Computed values

1. Y5Rh2Te (I4/mcm): r2SCAN nearest neighbours (Y–Rh) 2.89 Å, nearest neighbours (Y–Te) 3.31 Å
2. monoclinic Al8 Ni3 Y3 (C2/m, #12): r2SCAN nearest neighbours (Ni–Al) 2.42 Å, nearest neighbours (Y–Al) 2.94 Å
3. triclinic C₁₅H₁₃ClNO₂PSe (P1̄, #2): r2SCAN+rVV10 nearest neighbours (C–H) 1.08 Å, nearest neighbours (C–O) 1.22 Å, nearest neighbours (C–C) 1.38 Å, nearest neighbours (C–N) 1.39 Å, nearest neighbours (P–O) 1.62 Å, nearest neighbours (C–Cl) 1.80 Å
4. tetragonal H1 Nb1 Rh2 Ru1 (P4/mmm, #123): r2SCAN nearest neighbours (Rh–H) 1.94 Å, nearest neighbours (Ru–H) 1.99 Å, nearest neighbours (Nb–Ru) 2.74 Å
5. orthorhombic Cs1 O6 Pu1 Te1 (Imma, #74): r2SCAN nearest neighbours (Te–O) 1.91 Å, nearest neighbours (Pu–O) 2.09 Å, nearest neighbours (Cs–O) 3.32 Å
6. cubic Pd1 Ru1 Sc1 Sn1 (F4̄3m, #216): r2SCAN nearest neighbours (Ru–Sn) 2.79 Å, nearest neighbours (Sc–Pd) 2.79 Å, nearest neighbours (Sc–Ru) 2.79 Å
7. orthorhombic Mg1 Sc1 Zr2 (Pmm2, #25): r2SCAN nearest neighbours (Zr–Zr) 3.10 Å, nearest neighbours (Sc–Zr) 3.11 Å, nearest neighbours (Mg–Zr) 3.18 Å
8. monoclinic Ir1 O6 Sr1 Y2 (P2₁/c, #14): r2SCAN nearest neighbours (Ir–O) 1.97 Å, nearest neighbours (Y–O) 2.23 Å, nearest neighbours (Sr–O) 2.32 Å
9. orthorhombic Al1 Au1 Ca1 Sr1 (Amm2, #38): r2SCAN nearest neighbours (Au–Al) 2.58 Å, nearest neighbours (Ca–Au) 3.18 Å, nearest neighbours (Sr–Al) 3.30 Å
10. rhombohedral Ir2 La6 Pt1 Ru1 (R3, #146): r2SCAN nearest neighbours (La–Ru) 2.84 Å, nearest neighbours (La–Ir) 2.90 Å, nearest neighbours (La–Pt) 2.98 Å
11. tetragonal Bi2 Sc3 Zr1 (P4̄m2, #115): r2SCAN nearest neighbours (Sc–Bi) 3.00 Å, nearest neighbours (Sc–Zr) 3.03 Å
12. monoclinic Cu2 La2 Si1 (C2/m, #12): r2SCAN nearest neighbours (Cu–Si) 2.42 Å, nearest neighbours (La–Cu) 3.04 Å, nearest neighbours (La–Si) 3.14 Å
13. orthorhombic CuTa2O6 (Pmmm): r2SCAN nearest neighbours (Ta–O) 1.91 Å, nearest neighbours (Cu–O) 1.95 Å
14. Tl2NiMn2O6 (R-3): r2SCAN+U+rVV10 nearest neighbours (Mn–O) 1.91 Å, nearest neighbours (Ni–O) 2.04 Å, nearest neighbours (Tl–O) 2.54 Å
15. Y2Pt (Cmc21): r2SCAN nearest neighbours (Y–Pt) 2.89 Å
16. tetragonal Cr1 S8 Sc6 (I4/mmm, #139): r2SCAN nearest neighbours (Cr–S) 2.48 Å, nearest neighbours (Sc–S) 2.58 Å
17. tetragonal Hf1 Mg3 Zr12 (P4/mmm, #123): r2SCAN nearest neighbours (Zr–Zr) 3.13 Å, nearest neighbours (Mg–Zr) 3.16 Å, nearest neighbours (Hf–Zr) 3.17 Å
18. tetragonal Ag2 Eu1 K1 Te4 (P4mm, #99): r2SCAN+rVV10 nearest neighbours (Ag–Te) 2.82 Å, nearest neighbours (Te–Te) 3.15 Å, nearest neighbours (Eu–Te) 3.31 Å, nearest neighbours (K–Te) 3.47 Å
19. monoclinic I7 K3 Te1 (Cm, #8): r2SCAN+rVV10 nearest neighbours (Te–I) 2.88 Å, nearest neighbours (K–I) 3.38 Å
20. monoclinic Ba4 I4 S1 (C2/m, #12): r2SCAN+rVV10 nearest neighbours (Ba–S) 3.12 Å, nearest neighbours (Ba–I) 3.46 Å
21. RbInI4 (R3c): r2SCAN+rVV10 nearest neighbours (In–I) 2.72 Å, nearest neighbours (Rb–I) 3.63 Å
22. orthorhombic Cl5 Hg1 Li1 Rb2 (Cmc2₁, #36): r2SCAN+rVV10 nearest neighbours (Li–Cl) 2.27 Å, nearest neighbours (Hg–Cl) 2.50 Å, nearest neighbours (Rb–Cl) 3.17 Å
23. orthorhombic K2 Ni1 Se4 V1 (Fddd, #70): r2SCAN+rVV10 nearest neighbours (V–Se) 2.30 Å, nearest neighbours (Ni–Se) 2.34 Å, nearest neighbours (K–Se) 3.38 Å
24. hexagonal As3 In3 La10 (P6̄2m, #189): r2SCAN nearest neighbours (La–As) 3.08 Å, nearest neighbours (La–La) 3.08 Å, nearest neighbours (La–In) 3.20 Å